Task: estimate the r2SCAN meta-GGA result for rhombohedral LiOsF$_{6}$ [#148] (at 300 K).
Answer: median mean free path of heat carriers 12 nm, median velocity of the phonons responsible for heat conduction 1.7 km s⁻¹ and median lifetime of heat-carrying phonons 6.0 ps

Q: What does r2SCAN meta-GGA give for Y2WO6 [P212121] (at 600 K)?
A: The median mean free path of heat carriers is 21 nm, the median velocity of the phonons responsible for heat conduction is 2.8 km s⁻¹ and the median lifetime of heat-carrying phonons is 6.6 ps.

Task: estimate the r2SCAN meta-GGA result for L11 PtCu (at 600 K).
Answer: median mean free path of heat carriers 5.7 nm, median velocity of the phonons responsible for heat conduction 2.1 km s⁻¹ and median lifetime of heat-carrying phonons 2.2 ps

Q: What does r2SCAN meta-GGA give for hexagonal SrSnSi$_{3}$O$_{9}$ [#188] (at 600 K)?
A: The median mean free path of heat carriers is 16 nm, the median velocity of the phonons responsible for heat conduction is 3.3 km s⁻¹ and the median lifetime of heat-carrying phonons is 4.2 ps.

Task: estimate the r2SCAN meta-GGA result for trigonal Mg$_{2}$CdO$_{3}$ [#164] (at 600 K).
Answer: median mean free path of heat carriers 5.0 nm, median velocity of the phonons responsible for heat conduction 3.6 km s⁻¹ and median lifetime of heat-carrying phonons 2.3 ps

Task: estimate the r2SCAN+U result for O3-NaCrO2 [R-3m] (at 600 K).
Answer: median mean free path of heat carriers 10 nm, median velocity of the phonons responsible for heat conduction 4.1 km s⁻¹ and median lifetime of heat-carrying phonons 2.4 ps

Task: estimate the r2SCAN meta-GGA result for chalcopyrite BeSiAs$_{2}$ (at 300 K).
Answer: median mean free path of heat carriers 380 nm, median velocity of the phonons responsible for heat conduction 3.2 km s⁻¹ and median lifetime of heat-carrying phonons 110 ps

Q: What does r2SCAN+U give for triclinic NbV$_{2}$O$_{6}$ [#1] (at 600 K)?
A: The median mean free path of heat carriers is 16 nm, the median velocity of the phonons responsible for heat conduction is 3.7 km s⁻¹ and the median lifetime of heat-carrying phonons is 3.9 ps.

Task: estimate the r2SCAN meta-GGA result for tetragonal Cu$_{2}$MgO$_{4}$ [#141] (at 300 K).
Answer: median mean free path of heat carriers 45 nm, median velocity of the phonons responsible for heat conduction 4.1 km s⁻¹ and median lifetime of heat-carrying phonons 11 ps

Q: What does r2SCAN+rVV10 give for rhombohedral ordered CdTe$_{0.5}$Se$_{0.5}$ [#160] (at 300 K)?
A: The median mean free path of heat carriers is 77 nm, the median velocity of the phonons responsible for heat conduction is 1.6 km s⁻¹ and the median lifetime of heat-carrying phonons is 39 ps.

Task: estimate the r2SCAN meta-GGA result for cubic Cr$_{4}$GeSe$_{8}$ [#216] (at 600 K).
Answer: median mean free path of heat carriers 59 nm, median velocity of the phonons responsible for heat conduction 2.1 km s⁻¹ and median lifetime of heat-carrying phonons 24 ps

Q: What does r2SCAN meta-GGA give for cubic lithium zinc phosphide [#216] (at 300 K)?
A: The median mean free path of heat carriers is 130 nm, the median velocity of the phonons responsible for heat conduction is 3.6 km s⁻¹ and the median lifetime of heat-carrying phonons is 36 ps.

Q: What does r2SCAN meta-GGA give for rhombohedral sodium lutetium sulfide [#166] (at 300 K)?
A: The median mean free path of heat carriers is 20 nm, the median velocity of the phonons responsible for heat conduction is 2.2 km s⁻¹ and the median lifetime of heat-carrying phonons is 10 ps.

Task: estimate the r2SCAN meta-GGA result for GdZnAsO [P4/nmm] (at 600 K).
Answer: median mean free path of heat carriers 8.5 nm, median velocity of the phonons responsible for heat conduction 2.2 km s⁻¹ and median lifetime of heat-carrying phonons 4.2 ps

Q: What does r2SCAN+rVV10 give for monoclinic P$_{2}$Se [#11] (at 600 K)?
A: The median mean free path of heat carriers is 17 nm, the median velocity of the phonons responsible for heat conduction is 2.5 km s⁻¹ and the median lifetime of heat-carrying phonons is 5.7 ps.

Q: What does r2SCAN+U give for monoclinic Ca$_{3}$Mo$_{2}$O$_{7}$ [#9] (at 600 K)?
A: The median mean free path of heat carriers is 18 nm, the median velocity of the phonons responsible for heat conduction is 3.4 km s⁻¹ and the median lifetime of heat-carrying phonons is 4.8 ps.

Q: What does r2SCAN+rVV10 give for TaOBr2Cl [C2/m] (at 300 K)?
A: The median mean free path of heat carriers is 8.3 nm, the median velocity of the phonons responsible for heat conduction is 4.0 km s⁻¹ and the median lifetime of heat-carrying phonons is 3.2 ps.

Task: estimate the r2SCAN+rVV10 result for trigonal Ba$_{3}$Te$_{2}$Se [#164] (at 600 K).
Answer: median mean free path of heat carriers 13 nm, median velocity of the phonons responsible for heat conduction 1.6 km s⁻¹ and median lifetime of heat-carrying phonons 7.2 ps

Task: estimate the r2SCAN meta-GGA result for cubic ZrFeIrAl [#216] (at 600 K).
Answer: median mean free path of heat carriers 24 nm, median velocity of the phonons responsible for heat conduction 2.9 km s⁻¹ and median lifetime of heat-carrying phonons 8.3 ps

Q: What does r2SCAN meta-GGA give for tetragonal Mo$_{5}$Ge$_{3}$ [#140] (at 600 K)?
A: The median mean free path of heat carriers is 12 nm, the median velocity of the phonons responsible for heat conduction is 2.9 km s⁻¹ and the median lifetime of heat-carrying phonons is 4.0 ps.

Task: estimate the r2SCAN meta-GGA result for Sc5Ge3 [P63/mcm] (at 600 K).
Answer: median mean free path of heat carriers 17 nm, median velocity of the phonons responsible for heat conduction 3.4 km s⁻¹ and median lifetime of heat-carrying phonons 4.5 ps

Q: What does r2SCAN meta-GGA give for monoclinic lanthanum pentaphosphide [#11] (at 600 K)?
A: The median mean free path of heat carriers is 8.9 nm, the median velocity of the phonons responsible for heat conduction is 2.4 km s⁻¹ and the median lifetime of heat-carrying phonons is 3.4 ps.

Q: What does r2SCAN+rVV10 give for trigonal Ba$_{3}$SeS$_{2}$ [#164] (at 600 K)?
A: The median mean free path of heat carriers is 18 nm, the median velocity of the phonons responsible for heat conduction is 1.9 km s⁻¹ and the median lifetime of heat-carrying phonons is 8.1 ps.

Task: estimate the r2SCAN+U result for Ni3TeO6 [R3] (at 300 K).
Answer: median mean free path of heat carriers 64 nm, median velocity of the phonons responsible for heat conduction 3.6 km s⁻¹ and median lifetime of heat-carrying phonons 16 ps